DFT-r2SCAN gives Ga₅VTi₆ (P2/m) a mean Bader charge (Ti) of 0.94 e, a mean Bader charge (V) of -0.10 e and a mean Bader charge (Ga) of -1.10 e.
DFT-r2SCAN gives NiCrAs (Pnma) a mean Bader charge (Cr) of 0.94 e, a mean Bader charge (Ni) of -0.08 e and a mean Bader charge (As) of -0.86 e.